| Compound | Symmetry | System | observed | Method | Remark | Electron affinity [eV] |
|---|---|---|---|---|---|---|
| Ca$_{2}$Ni$_{3}$O$_{8}$ | C2/m | (110) slab, thickness t = 5.0 Å | - | r2SCAN | - | 4.85 |
| MoSSe | Pmma | two-dimensional crystal, 2-layer | - | HSE06+D3 | - | 3.95 |
| NaCdSbS$_{3}$ | C2/c | (001) slab, thickness t = 16.5 Å | - | HISS | - | 2.48 |
| Mg2CdZnSe4 | Cm | (010) surface, 4.2 Å film | - | HISS | - | 3.10 |
| ScAlO3 | P21/m | (010) surface, 6.5 Å film | - | r2SCAN+rVV10 | - | 1.56 |
| silicon(IV) oxide | P2$_{1}$/c | (001) slab, thickness t = 4.1 Å | SiO2 (amorphous): electron affinity = 0.9 eV (300 K, approximate) | r2SCAN | - | 2.27 |
| ordered In$_{0.25}$Al$_{0.75}$As | P3m1 | (11$\bar{2}$0) slab, thickness t = 10.2 Å | - | PBEsol | - | 3.98 |
| ordered ZnS$_{0.5}$Te$_{0.5}$ | R3m | (11$\bar{2}$0) slab, thickness t = 8.1 Å | - | HSE06@PBE | - | 3.32 |
| RbPtO$_{6}$I | P312 | (11$\bar{2}$0) slab, thickness t = 5.2 Å | - | PBEsol | - | 4.84 |
| SrSnF6 | Fm-3m | (001) surface, 13.1 Å film | - | PBEsol | - | 3.84 |
| ordered Cs$_{0.25}$Rb$_{0.75}$Au | R$\bar{3}$m | (11$\bar{2}$0) slab, thickness t = 11.5 Å | - | AM05 | - | 2.19 |
| Sr$_{2}$CaP$_{4}$ | Fdd2 | (010) slab, thickness t = 8.6 Å | - | r2SCAN | - | 1.98 |
| Fr$_{2}$Pd$_{3}$Te$_{4}$ | Fmmm | (110) slab, thickness t = 6.0 Å | - | r2SCAN | - | 3.18 |
| B$_{4}$P$_{2}$AsSb | Cm | (010) slab, thickness t = 8.4 Å | - | HSE03 | - | 4.67 |
| ordered CdS$_{0.5}$Te$_{0.5}$ | Pmn2$_{1}$ | (100) slab, thickness t = 6.5 Å | - | HSEsol | - | 3.71 |
| ordered AgTe$_{0.5}$S$_{0.5}$ | Cmc2$_{1}$ | (100) slab, thickness t = 11.1 Å | - | SG4 | - | 4.35 |
| ordered Sn$_{0.4}$Ge$_{0.6}$Se$_{0.4}$Te$_{0.6}$ | R3m | (11$\bar{2}$0) slab, thickness t = 4.2 Å | - | rMS-RPBEl | - | 3.76 |
| MgMn$_{2}$O$_{8}$ | - | $\mathrm{Re_{Mn}}$ in a sheet, 1-in-6 replacement | - | mTASK | doubtful | 6.39 |
| PoHgSe$_{2}$ | C2/m | two-dimensional crystal, 4-layer | - | LDA | - | 4.80 |
| ferrous niobate | C2/m | (010) slab, thickness t = 5.6 Å | - | r2SCAN+rVV10 | - | 3.13 |
| Cs$_{2}$CaCd$_{2}$S$_{4}$ | C2/m | (010) slab, thickness t = 8.4 Å | - | PBEsol | - | 2.68 |
| Cd2HgSe2Te | Cm | (010) surface, 4.4 Å film | - | r2SCAN | - | 3.72 |
| double perovskite La$_{2}$NiPtO$_{6}$ | - | (010) slab, thickness t = 5.7 Å | - | r2SCAN+rVV10 | - | 5.20 |
| ordered Cs$_{1.5}$Rb$_{0.5}$KSb | P3m1 | (11$\bar{2}$0) slab, thickness t = 12.3 Å | - | sX-LDA | doubtful | 2.19 |
| Ba$_{2}$Se$_{3}$ | I4$_{1}$md | (110) slab, thickness t = 8.6 Å | - | HSE06 | - | 2.58 |
| Sr$_{2}$HfTe$_{4}$ | Pbam | (010) slab, thickness t = 19.7 Å | - | r2SCAN | - | 3.60 |
| Ca$_{2}$AlBiO$_{6}$ | P2$_{1}$/c | (010) slab, thickness t = 11.1 Å | - | HSE06 | - | 4.79 |
| Sc$_{2}$V$_{2}$O$_{7}$ | C2/m | (010) slab, thickness t = 8.9 Å | - | HISS | - | 2.25 |
| Zn2PAt | I-42d | (110) surface, 4.2 Å film | - | PBEsol | - | 3.33 |
| Rb$_{2}$VF$_{2}$Cl$_{4}$ | C2/m | (110) slab, thickness t = 22.4 Å | - | HSE06 | - | 4.48 |
| Sn$_{3}$S$_{4}$Se$_{2}$ | C2/m | two-dimensional crystal, 2-layer | - | rev-vdW-DF2 | - | 5.51 |
| InS | - | sheet | - | vdW-DF-C09 | - | 4.53 |